1. amorphous InGaZnO4 (cooled at 270 K/ps), O atom (neighbours Zn at 1.85 Å (which has 4 O), Zn at 1.92 Å (4 O), In at 2.08 Å (6 O)), defect-free, quenched sample 2, 1 eV broadening, energy scale calibrated to ZnO's measured peak: r2SCAN with a full core hole (remark: such values missed their lab check; a learned potential made the glass) oxygen K-edge photoabsorption onset (defined by σ reaching 0.25 Mb) 531.55 eV, center of mass of the O K-edge XAS spectrum between 528 and 548 eV 538.74 eV, E_peak (O K-edge XAS, peak 1 of 4) 533.2 eV, energy position of oxygen K-edge XANES peak 2 of 4 537.3 eV, energy of the 3rd of 4 absorption maxima at the oxygen K edge 542.1 eV, O K-edge NEXAFS peak position (4th of 4) 544.1 eV
2. Co(0001) with 7.1 Cl per nm² on its terrace, etch step *CoCl2 + *Cl → CoCl3(g) (the Co is an adatom, and takes Cl from the terrace), 0.84 nm² cell: RPBE//r2SCAN+rVV10 (remark: not checked against measurements; the open-shell product is less sure) highest overall barrier between any state and a later state, with the desorption step counted 0.16 eV
3. methyl-functionalized amorphous SiO2 (model of SiOCH) with 2.8 Si-CH3/nm² and 1.4 OH/nm², reaction O-H* + EtI → O-C2H5* + HI (EtI = iodoethane), in-plane cell area 1.45 nm², pressure of the gas 10 Pa: transition-state theory on r2SCAN+rVV10 (remark: not checked against measurements; one patch of a glass that a learned potential made; the slab may have a lower form) E_a for desorption of the gaseous product (Arrhenius, 250 °C) 0.22 eV, log10 of the pre-exponential factor for product desorption in s⁻¹ at 250 °C 15.2, log10[k_des(product) (s⁻¹)] at 250 °C 13.0
4. Mo(321) with adsorbed MoO2Br: RPBE//rev-vdW-DF2 (remark: the same calculation in rev-vdW-DF2 missed its lab check on binding energies; some starts fell apart, so it may be short-lived) harmonic Gibbs free energy of adsorption at 10 Pa and 200 °C -3.50 eV, harmonic Gibbs free energy of adsorption at 10 Pa and 300 °C -3.20 eV, harmonic Gibbs free energy of adsorption at 10 Pa and 400 °C -2.90 eV
5. amorphous HfO2 with 6.7×10¹⁴ OH/cm², reaction MoO2Cl2 → MoO2Cl* + Cl* at a full inhibitor layer of butylphosphonic acid (bound by BuPO3H2 + OH* → PC4H10O3* + H2O; 3.3 per nm²), simulation cell cross-section 1.19 nm²: ωB97M-V//r2SCAN+rVV10 (remark: not checked against measurements; an unconfirmed saddle; one patch of a glass that a learned potential made) E_TS relative to the separated reactants -0.19 eV, activation barrier relative to the adsorbed state 0.65 eV, increase in TS energy caused by the inhibitor, relative to the uninhibited surface, each at its best site 1.42 eV
6. bare (0001) face of ruthenium, reaction [C7H5O]* + Ru(tmm)(CO)3 → [C7H5O]Ru(tmm)(CO)2* + CO (Ru(tmm)(CO)3 = tricarbonyl(trimethylenemethane)ruthenium) at a full inhibitor layer of benzaldehyde (bound by benzaldehyde → C7H5O* + ½ H2; 2.5 per nm²), less one molecule per cell,, in-plane cell area 1.57 nm², pressure of the gas 10 Pa: transition-state theory on r2SCAN+rVV10 (remark: not checked against measurements; with estimated vibrations) lg(r_net / s⁻¹) per site, competing pathways excluded, T = 150 °C -12.2, lg(r_net / s⁻¹) per site, competing pathways excluded, T = 250 °C -10.1, lg(r_net / s⁻¹) per site, competing pathways excluded, T = 350 °C -8.7
7. conversion of [Ni(H2O)6]²⁺ to the neutral complex [Ni(HPO4)(H2O)5] in aqueous solution by uptake of HPO4²⁻ and loss of H2O, ligand, in any protonation state: phosphate: PBE0-D3(BJ)/SMD//B3LYP-D4 with no outer waters (remark: the same calculation in ωB97M-V/SMD missed its lab check; the method's mean absolute error on like measurements is 8.8 log units) log K for binding at 25 °C 15.1
8. bare β-Ga2O3(010), reaction Ga* + 3 HCl(g) + 2 CO(g) → Ga vacancy holding 3 H + GaCl3(CO)2(g) at a top Ga atom (originally bonded to 3 O), 1.37 nm² cell: HSE06-D3(BJ)//r2SCAN+rVV10 (remark: not checked against measurements; the surface is metastable, as it has a lower form) ΔE_overall per atom removed -4.53 eV
9. the reaction HCl* → Cl* + H* on Mo/N-terminated β-Mo2N(001): optB88-vdW//rev-vdW-DF2 (remark: not checked against measurements) surface reaction energy ΔE, each adsorbate in its own cell -1.96 eV
10. otherwise hydrogen-covered germanium (001)-(2×1) surface, reaction SiH2Cl* + H* → SiH2* + HCl(g) (elimination from an adsorbed fragment; the group's Cl leaves with the other site's H) at neighbouring atoms of two dimers in one row (Ge-SiH2Cl and Ge-H), periodic surface cell, 2.56 nm²: r2SCAN+rVV10 (remark: not checked against measurements; the path's product lies well above the lowest) energy of reaction to the separated products 2.95 eV, reaction energy, final state = products on the surface before desorption 2.55 eV, energy cost of desorbing the gaseous product from the surface 0.40 eV
11. hydrogenated amorphous SiCN with 21 atomic percent hydrogen (simulated as Si46N32C26H28), one N2 molecule: r2SCAN+rVV10 (remark: not checked against measurements; the glass is a bond-switching model; for the intact gas, which may also react with the glass; may be too low, as a cell with no path isn't counted; in some cells the gas only turns or shifts at the saddle, or the gas is partly an ion, which semilocal DFT favours, or the top is approximate, as no saddle converged) gas permeation barrier, taken as the maximum insertion energy along the easiest path through the glass with respect to the free gas (median of 4 supercells) 2.02 eV, gas permeation activation barrier with zero-point vibrational energy (free gas to the highest point on the easiest path through the amorphous matrix, median for 4 cells) 2.08 eV
12. Ca-substituted polar orthorhombic HfO2 with Ca on 3.12% of cation sites and 1.56% of the O sites vacant to compensate it, coherently strained (111) film, -2% biaxial, disorder represented by one Hf31CaO63 quasirandom cell, single ferroelectric domain, 1-axis long, 3-axis parallel to the fluorite-referenced polarization: r²SCAN (remark: not checked against measurements) e33 -1.47 C/m2, e31 -1.20 C/m2, e32 -1.50 C/m2, e15 -0.15 C/m2, e24 0.63 C/m2
13. monoclinic (P21/c) Hf0.5Zr0.5O2 with Sr on 3.12% of the cation sites and compensating vacancies on 1.56% of the O sites, stress-free, one quasi-random Zr16Hf15SrO63 cell: r²SCAN (remark: not checked against measurements) orientationally averaged ε_∞ 4.65
14. the gas-phase reaction Si(CF3)4 → Si(CF3)3 + CF3: a collision-limit estimate on ωB97M-V//PBE0-D3(BJ) (remark: not checked against measurements) upper limit of log10 k∞ (k∞ in s⁻¹) at 200 °C -18.6, upper limit of log10 k∞ (k∞ in s⁻¹) at 300 °C -11.8, upper limit of log10 k∞ (k∞ in s⁻¹) at 400 °C -7.0
15. 4H-silicon carbide, Co substituting for C, Wyckoff 2a site with 4 Si neighbours, mean distance 1.89 Å, under the most favourable growth conditions, Δμ_Co = -0.4 eV and Δμ_C = 0 eV relative to the elemental phases: r2SCAN with HSE06 band edges (remark: not checked against measurements) formation energy E_f of the defect with charge +2 for a Fermi level at the top of the valence band 2.86 eV, formation energy E_f of the defect with charge +1 for a Fermi level at the top of the valence band 3.38 eV, formation energy E_f of the defect with charge 0 for a Fermi level at the top of the valence band 5.76 eV, formation energy E_f of the defect with charge -1 for a Fermi level at the top of the valence band 8.36 eV, formation energy E_f of the defect with charge -2 for a Fermi level at the top of the valence band 12.08 eV, defect formation energy E^f for a mid-gap Fermi level 4.95 eV
16. I + Pt system (two neutral atoms in free space), lowest electronic state found, relative to the separated-atom limit: scalar-relativistic LDA (remark: not checked against measurements; lacks spin-orbit coupling, which matters here) pair potential V(r) at r = 1.2 Å 132.7 eV, pair potential V(r) at r = 1.3 Å 83.62 eV, pair potential V(r) at r = 1.4 Å 51.81 eV, pair potential V(r) at r = 1.5 Å 31.32 eV, pair potential V(r) at r = 1.6 Å 18.03 eV, pair potential V(r) at r = 1.8 Å 3.867 eV
17. α-GeTe (R3m), Ru on Ge's site: r2SCAN+rVV10 (remark: the spin is unsure) N_unpaired (q = 0) 0.0, N_unpaired (q = -3) 1, N_unpaired (q = -4) 0.0, m_loc(Ru), q = -3, PAW-sphere projection 0.39 Bohr magnetons
18. Bi ad-cluster of 3 atoms on Si(111) with full H termination, one H to each top Si atom, minimum-energy configuration found, non-reacted with the surface: r2SCAN+rVV10 (remark: this method missed its lab check; rests on an intact structure that is metastable against reacting with the surface) E_b/n relative to isolated adatoms (positive = attractive) 1.43 eV, E_detach (one atom to an isolated adatom) 2.15 eV
19. Ti2N (dititanium nitride) (P42/mnm), migration of the Mn interstitial: RPBE on r2SCAN geometries (remark: not checked against measurements) E_m along [001] 0.25 eV, highest saddle-point energy along the Mn diffusion path relative to bulk Mn 3.99 eV
20. Ir(211) with adsorbed Ir(CH2CHCH2)(CH2CCH2): r2SCAN+rVV10//rev-vdW-DF2 (remark: the same calculation in rev-vdW-DF2 missed its lab check) E_f [reference phases: Ir(s), CH4(g), H2(g)] 3.61 eV
21. pristine bixbyite In2O3(111) surface, ligand transfer O* + NbF5 → O-NbF4* + F*, which hands F to a top In atom (originally bonded to 5 O), 1.78 nm^2 surface supercell: RPBE//r2SCAN+rVV10 (remark: not checked against measurements) adsorption energy before reaction (negative if bound) -0.97 eV, reaction energy with the separated reactants as the zero of energy -0.84 eV, energy change of reaction from isolated reactants to product, best site found -0.64 eV
22. Ge-substituted 3C-SiC (F-43m) at a doping level of 1.5×10²¹ atoms/cm³ (3.12% of C lattice positions), regularly spaced neutral dopants, constrained to the pristine r2SCAN cell, no SO coupling: r²SCAN (remark: not checked against measurements) doping-induced energy shift of the bottom level of the split CB edge manifold -0.204 eV, spectral weight of the lowest level of the split conduction band edge 32 %, change in energy on doping of the second-lowest level arising from the conduction band edge splitting 0.068 eV, spectral weight carried by the second-lowest level arising from the conduction-band-edge splitting 66 %
23. amorphous ternary oxide containing gallium and zinc in a mole ratio of 1 to 2, Zn atom (neighbours O at 1.93, 1.95 and 1.96 Å; H at 1.68 Å; nearest metal Zn at 2.89 Å; 1.68 Å from the defect) at interstitial H (charge 0; as H on metal; nearest metals Zn at 1.7 Å, Zn at 1.9 Å, Ga at 2.9 Å, Zn at 3.6 Å and Ga at 3.7 Å): r²SCAN (remark: a learned potential made the glass; the structure isn't a minimum in HSE06; this form is never the stable one in HSE06) spin-up minus spin-down s-electron count in the atomic PAW sphere -0.011 electrons, p-orbital spin population in the atom's PAW sphere 0.016 electrons, d spin density integrated over the atom's PAW sphere 0.085 electrons
24. free-standing (101) slab of polar orthorhombic (Pca21) Hf0.5Zr0.5O2 with 10 cation layers, polarization along the c axis, alternating Hf/Zr layers, bare surfaces: r2SCAN+rVV10 (remark: not checked against measurements) relative polar displacement (film center/bulk, along P_bulk) 56 %, magnitude of the in-plane cation–anion polar displacement at the film center 0.169 angstrom, mid-film polar displacement δ_z (cations relative to anions, z toward the positive face) 0.057 angstrom